DFT results

When cubic ordered InAs0.25P0.75 (P-43m) is calculated with GGA-PBE, the arithmetic mean of the Voigt and Reuss shear moduli is 29.57 GPa, the E_VRH is 75.59 GPa, the ΔE_mix vs. F-43m InAs and F-43m InP is 5.414 meV per atom, the empirical-model Hv is 4.465 GPa and the longitudinal acoustic velocity (polycrystalline average) is 4.483 km/s.